| formula | symmetry | case | theory | remark | result |
|---|---|---|---|---|---|
| the gas-phase ion-pair formation e⁻ + CF3CF=CH2 → CH2CFCF2⁺ + F⁻ + e⁻ | - | parent molecule: 2,3,3,3-tetrafluoropropene | ωB97M-V//ωB97X-D3(BJ) | not checked against measurements | thermochemical threshold E$_{th}$(0 K) 9.68 eV |
| Cl/Ge(100), coverage 3.1 Cl nm⁻², adsorbed on the clean p(2×2) buckled-dimer reconstruction | - | 1.28 nm² cell | r²SCAN+rVV10 | this method missed its lab check on level shifts | change in vacuum level on surface modification, aligned to the potential in the slab interior 0.88 eV |
| the reaction N2H4* → 2 NH2* on Rh(111) precovered with 1.9 acac per nm² | - | 1.57 nm² cell, acac: acetylacetonate | RPBE//rev-vdW-DF2 | - | energy barrier for the surface reaction from the adsorbed initial state 0.72 eV; reverse activation energy relative to the separately adsorbed products 1.68 eV |
| Al3 Sc1 | Pm-3m, no. 221 | S diffusing interstitially, at the highest saddle for diffusion in three dimensions, S next to 3 Al and 2 Sc | r2SCAN meta-GGA | - | shortest sulfur-aluminum distance 2.12 Å; shortest sulfur-scandium distance 2.40 Å; separation of the sulfur atom from the closest ideal S-neighboring aluminum lattice site 1.50 Å; sulfur hopping distance 2.23 Å |
| α-Al$_{2}$O$_{3}$ (0001) (hydroxylated, bridging OH: 15.3 nm⁻²) | - | Al atom (in AlClHO; bonded to O and Cl, and to 3 O of the surface) of the adsorbed product of the step O-AlCl2* + H2O → O-AlCl(OH)* + HCl (earlier: AlCl3 monomer binds at O-H and loses Cl as HCl), coverage 0.73 per nm² | HSE06 ΔSCF on r²SCAN+rVV10 geometries | not checked against measurements; the product may have lower forms | ΔBE(Al 2p3/2) vs. gas-phase AlCl$_{3}$ (reference Al bonded to 3 Cl) -4.48 eV |
| the reaction ZnCl* → Zn* + Cl* on Co(0001) | - | - | harmonic transition-state theory on optB88-vdW//rev-vdW-DF2 | the same calculation in rev-vdW-DF2 missed its lab check on barriers; no saddle was found on the path | log10(k$_{f}$/s⁻¹) at 200 °C 11.4; log10(k$_{f}$/s⁻¹) at 300 °C 11.7; log10(k$_{f}$/s⁻¹) at 400 °C 11.9; 300 °C reverse rate constant per site at unit coverages, log10(k/s⁻¹) 10.0 |
| *PtO$_{2}$ → *PtO + *O over Pt(111) | - | - | harmonic transition-state theory on r²SCAN+rVV10//rev-vdW-DF2 | the same calculation in rev-vdW-DF2 missed its lab check on barriers | log10(k$_{f}$/s⁻¹) at 200 °C 2.1; log10(k$_{f}$/s⁻¹) at 300 °C 4.0; log10(k$_{f}$/s⁻¹) at 400 °C 5.4; 300 °C reverse rate constant per site at unit coverages, log10(k/s⁻¹) 4.5; log10 of the fraction of gas-phase collisions with the surface that lead to reaction at 300 °C 0.0 |
| (010)-oriented monoclinic HfO$_{2}$ between (110)-oriented molybdenum electrodes with an additional 5.6 oxygen atoms per square nanometre | - | model's 44 Mo atoms bonded to 14 Mo in the electrode in a stack | PBEsol on r²SCAN geometries | atoms' shifts narrowly missed their lab check; one small model of the interface | mean initial-state Mo 3d BE shift vs. the mean BE inside the electrode -0.02 eV; lowest molybdenum 3d core-level binding-energy shift (initial state) from the average over the interior of the electrode -0.13 eV; highest Mo 3d binding energy shift in the initial-state approximation, relative to the average binding energy in the electrode interior 0.04 eV |
| dissociation of SO$_{2}$(OH) into SO(OH) and O in the gas phase | - | - | PBE0-D3(BJ)//ωB97X-D3(BJ) | not checked against measurements | bond dissociation energy at 0 K 3.80 eV |
| otherwise clean GaP(001)-2×4 with mixed dimers | - | reaction H2(g) + CH3* → H* + CH4(g) (exchange with a surface group; the molecule's H atom bonds to the surface group's C atom, and the rest of the molecule stays on the surface) at a surface Ga atom, a neighbouring P bears H, 2.36 nm² cell | r²SCAN+rVV10 | - | ΔE$_{ZPE}$ of the intrinsic activation barrier (adsorbed state → TS) 0.03 eV; change in the transition-state energy on including ZPE, versus separated reactants 0.08 eV; ZPE correction to the adsorption energy of the unreacted adsorbed state 0.05 eV; zero-point vibrational energy (ZPVE) correction to the reaction energy between separated reactants and separated products 0.15 eV |
| cyclo[CH2CH2CH2CH2CH2CH2] adsorbed on Al-terminated γ-TiAl(110) | - | - | rev-vdW-DF2 | - | length of the C–C bond in the adsorbed state 1.53 Å |
| Ti-doped monoclinic Hf$_{0.5}$Zr$_{0.5}$O$_{2}$ (P21/c) with 6.25% of cation sites substituted | - | clamped to the polar phase's (001) plane at 0% biaxial strain, in its own lowest orientation, one quasi-random Hf15Zr15Ti2O64 cell | DFT-LDA | not checked against measurements | relative energy with respect to the ferroelectric Pca2_1 film -43.4 meV per formula unit |
| ZB InP | - | Li-for-In substitution (LiIn), in its lowest form at each charge | HSE06 hybrid DFT | - | Fermi level above E$_{V}$ at which the stable charge state changes between -1 and -2, for a hydrostatic volume change of -1.5% 0.289 eV; Fermi level above E$_{V}$ at which the stable charge state changes between -1 and -2, for a hydrostatic volume change of +1.5% 0.329 eV; E$_{v}$-referenced -1/-2 charge-state transition energy at +2% biaxial strain in the (001) plane, most favourable orientation 0.219 eV; ε(-1/-2) − E$_{VBM}$ for the lowest-energy orientation under [110] uniaxial stress at -1% strain 0.269 eV; ε(-1/-2) − E$_{VBM}$ for the lowest-energy orientation under [110] uniaxial stress at +1% strain 0.295 eV |
| hydroxylated α-cristobalite SiO$_{2}$(101) (4.9 OH/nm², single silanols) | - | etch step (*NH)(*O)2SiF + HF(g) + HF(g) → (*NH)(*O)SiF2 + *OH + HF(g) (HF breaking the Si-O back bond, with a second HF as the proton's relay; NH in place of one of the site's O neighbours), 1.63 nm² cell | HSE06-D3(BJ)//r²SCAN+rVV10 | not checked against measurements; a better way to the gas may need less | desorption energy E$_{des}$ of the volatile product 0.47 eV |
| gas-phase electron-impact dissociative ionization e + TaCl$_{5}$(PH$_{3}$) → TaCl$_{4}$(PH$_{3}$)⁺ + Cl + 2e | - | - | ωB97M-V//ωB97X-D3(BJ) | not checked against measurements | thermochemical threshold E$_{th}$(0 K) 10.49 eV |
| Li1 Pd1 | P-6m2, no. 187 | - | RPBE | not checked against measurements | a-axis Drude plasma energy squared 45.3 eV²; ħ²ω_p² (Drude, E ∥ c) 11.3 eV² |
| elementary step CCHC* + * → CHC* + C* on Ru(10-11) | - | - | optB88-vdW//rev-vdW-DF2 | the same calculation in rev-vdW-DF2 missed its lab check | energy barrier for the surface reaction from the adsorbed initial state 0.31 eV |
| reaction Ti(cyclo[CCHCHCHCHCH])* → Ti* + cyclo[CCHCHCHCHCH]* on Si-terminated C49-TiSi2(021) (axes a < c < b) | - | - | harmonic transition-state theory on RPBE//rev-vdW-DF2 | - | log10(k$_{f}$/s⁻¹) at 200 °C -8.5; log10(k$_{f}$/s⁻¹) at 300 °C -4.7; log10(k$_{f}$/s⁻¹) at 400 °C -2.0; 300 °C reverse rate constant per site at unit coverages, log10(k/s⁻¹) 0.9 |
| beta-Ga$_{2}$O$_{3}$ | - | C-for-Ga substitution (CGa), on the 4i site with 4 O neighbours at a mean 1.85 Å | HSE06 hybrid DFT | this method missed its lab check | maximum stable charge state 1 e; lowest stable charge state 0.00 e |
| monoclinic (P21/c) ZrO$_{2}$ with Al on 3.12% and Sc on 3.12% of cation sites and compensating vacancies on 1.56% of O sites | - | stress-free, one quasi-random Zr30AlScO63 cell | DFT-LDA | not checked against measurements | ⟨ε$_{∞}$⟩ 5.22 |
| 4H-SiC | - | Fe-for-Si substitution (FeSi), 4H polytype, charge 0, spin 2, on the hexagonal site of Si, about Cs symmetry | HSE06 hybrid DFT | - | total carbon spin population 0.12 electrons; total iron spin population 3.65 electrons; total silicon spin population 0.23 electrons |
| an extra H atom in amorphous Ir45Ta55 | - | in one cell, at the most stable site, with nearby atoms Ta 1.90, Ta 1.96, Ta 2.09, Ta 2.11 Å away, without zero-point energy | RPBE on rescaled r²SCAN geometries | the same calculation in r2SCAN missed its lab check on diffusion barriers; a learned potential made the glass | solution energy per atom at the most stable site relative to H$_{2}$ gas -0.20 eV |
| SiH$_{3}$SiH$_{2}$(ads) on F-precovered Ir(111) with an F areal density of 13.6 × 10^14 cm⁻² | - | 1.03 nm² cell | optB88-vdW//rev-vdW-DF2 | the same calculation in rev-vdW-DF2 missed its lab check on clean surfaces | ΔE$_{form}$ (ref. SiH$_{4}$(g) and H$_{2}$(g)) -2.18 eV |
| zinc-blende Si$_{0.5}$Ge$_{0.5}$ | F-43m, no. 216 | Fe-for-Si substitution (FeSi), an ordered alloy, net spin 5 μB at charge -1 and 4 μB at charge -2 | HSE06 hybrid DFT | such values missed their lab check | reorganisation energy λ for q = -1, starting at the q = -2 equilibrium geometry 0.04 eV; mean number of phonons emitted (Huang–Rhys factor) on relaxing in charge state -1 from the charge -2 geometry 1.5; energy of the effective phonon mode at charge -1, 1D configuration coordinate for the -1/-2 transition 24 meV; reorganisation energy λ for q = -2, starting at the q = -1 equilibrium geometry 0.03 eV; mean number of phonons emitted (Huang–Rhys factor) on relaxing in charge state -2 from the charge -1 geometry 1.4; energy of the effective phonon mode at charge -2, 1D configuration coordinate for the -1/-2 transition 24 meV |
| N at the Σ5 (310)[001] symmetric tilt grain boundary in fcc Cu | - | interstitial, 4.95 solute atoms per nm² | r²SCAN + Landauer transport | this method missed its lab check on pure metals' clean boundaries; may not be converged | segregation-induced change in GB specific resistance 0.8 fΩ m²; RA 0.952 fΩ m²; ⟨R⟩, average electron reflection probability 52.1 %; area-normalised Landauer conductance, G/A 0.5474 ×10¹⁵ S/m² |
| aqueous conversion of [Cd(C4H4O6)(H2O)5] (capped trigonal prismatic, singlet, ligand bound by 1 alcohol OH and 1 carboxyl O, protonated at alcohol O and coordinated alcohol O) to [Cd(C4H4O6)(H2O)3] (octahedral, singlet, ligand bound by 1 alcohol OH and 2 carboxyl O, protonated at alcohol O and coordinated alcohol O) | - | balanced by liquid water; ligand, in any protonation state: L-tartrate | LC-ωPBE-D3(BJ)/SMD//B3LYP-D4 with no outer waters | not checked against measurements | standard Gibbs energy change at 25 °C -24.0 kJ mol⁻¹ |
| monoclinic HfO$_{2}$ | - | As-for-Hf substitution (AsHf), charge -2, spin 1/2, about C1 symmetry, nucleus: O with 3 Hf at 2.04 to 2.14 Å, 2.86 Å from the atom with the most spin | HSE06 hybrid DFT | this charge is never the stable one | p-orbital spin population in the atom's PAW sphere 0.006 electrons |
| amorphous indium gallium zinc oxide with an atomic ratio of In:Ga:Zn = 2:1:3 | - | O atom (of those within 4 Å) whose 1s level changes most at an O vacancy (charge +2) | HSE06 ΔSCF on r²SCAN geometries | not checked against measurements; a learned potential made the glass; without the cell's charged background, about 0.2 eV higher per unit of positive charge; some sites include a lasting rearrangement of the glass | ΔE$_{B}$(O 1s) relative to the O average in the defect-free film (mean of 8 sites) 0.34 eV; lowest O 1s core-level shift among 8 sites, relative to the mean O 1s binding energy of the defect-free film -0.29 eV; O 1s core-level binding energy shift relative to the O average in the defect-free film (maximum over 8 sites) 1.23 eV |
| amorphous form of InGaZnO$_{4}$ | - | Zn atom (bonded to 4 O; 3.71 Å from the defect) at an O vacancy holding two H (charge +2; as one H on metal and a hydroxyl; the missing O was bonded to 3 In and 1 Ga; nearest metals In at 2.1 Å, In at 2.2 Å, Ga at 2.3 Å, In at 2.4 Å and Ga at 3.4 Å) | r2SCAN meta-GGA | such values missed their lab check; a learned potential made the glass | C_Q (e²qQ/h) of ⁶⁷Zn 16.5 MHz; asymmetry parameter η of the electric field gradient tensor 0.42 |
| SiHMe3 adsorbed on β-Si3N4(0001) with 6.0 NH2 and 6.0 NH per nm² | - | coverage 0.67 per nm², intact | r²SCAN+rVV10 | not checked against measurements | adsorption energy E$_{ads}$ (negative = exothermic) -0.42 eV |
| Mg and Si co-doped wurtzite Al$_{0.67}$Sc$_{0.33}$N (4.17% and 4.17% of cation sites, respectively) | - | stress-free, one quasi-random Al28Sc16Si2Mg2N48 cell | r2SCAN meta-GGA | not checked against measurements | unit-cell dimension a 3.265 Å; cell parameter c 5.026 Å |
| a (110) superlattice of rutile TiO2 and HfO2 | - | 2 and 2 cation planes in turn, stress-free, space group P-1, the ideal rutile cell's axes a ≤ b | PBEsol on r²SCAN+rVV10 geometries | not checked against measurements | ⟨Z*$_{aa}$⟩ of O -2.70 e; average O Born charge Z* parallel to b -2.69 e; mean Born effective charge Z*$_{cc}$ of O -3.24 e |